Q: What does r²SCAN+rVV10 give for HNEt2 adsorbed on TiN(111), with a full layer of NH in the places of the next N (coverage 1.08 per nm², intact) (remark: an idealized termination)?
A: The shortest nonbonded distance from adsorbate H to surface H is 2.03 Å.

Q: What does r²SCAN+rVV10 give for H₂O₂ at the mono-H-terminated Si(111) surface, one H per topmost Si (coverage 0.87 per nm², intact) (remark: at best metastable, as a reacted form is lower in r2SCAN+rVV10)?
A: The shortest nonbonded distance from adsorbate H to surface H is 1.88 Å, the largest change in O-H bond length on adsorption is 0.006 Å and the largest change in O-O bond length on adsorption is -0.002 Å.

Q: What does r²SCAN+rVV10 give for (di-sec-butylamino)silane adsorbed on hydroxylated α-Al2O3(0001), with 15.3 bridging OH per nm² (coverage 0.73 per nm², intact)?
A: The shortest nonbonded distance from adsorbate H to surface H is 1.92 Å and the largest change in Si-H bond length on adsorption is -0.011 Å.

Q: What does r²SCAN+rVV10 give for SiH₄ on β-Si₃N₄(0001) with surface coverages of 6.0 OH/nm² and 6.0 NH/nm² (coverage 0.67 per nm², intact) (remark: the surface is metastable, as it has a lower form)?
A: The shortest nonbonded distance from adsorbate H to surface H is 2.15 Å and the largest change in Si-H bond length on adsorption is 0.002 Å.

Task: estimate the r²SCAN+rVV10 result for atomic H adsorbed on α-cristobalite SiO2(101) with 4.9 OCH3 per nm² (coverage 0.61 per nm²) (remark: at best metastable, as a reacted form is lower in r2SCAN+rVV10).
Answer: shortest nonbonded distance from adsorbate H to surface H 2.32 Å

Q: What does r²SCAN+rVV10 give for adsorbed HF on 4H-SiC(0001):H with every surface Si site bearing one H (coverage 1.02 per nm², intact)?
A: The shortest nonbonded distance from adsorbate H to surface H is 1.73 Å and the largest change in F-H bond length on adsorption is 0.006 Å.